Calculations on Pt<sub>3</sub>Au<sub>2</sub> intermetallic (R-3m, no. 166) with r²SCAN yield an interband ε2 (0.5 eV) of 88, an interband ε2 (0.75 eV) of 54, an interband ε2 (1 eV) of 39, an interband ε2 (1.25 eV) of 31, an interband ε2 (1.5 eV) of 26 and an interband ε2 (2 eV) of 18.

With r²SCAN, we obtain for SrTiNbIr<sub>2</sub> intermetallic (I-4m2, no. 119) a permittivity at 633 nm (ε1) of 5.3 and a permittivity at 633 nm (ε2) of 16.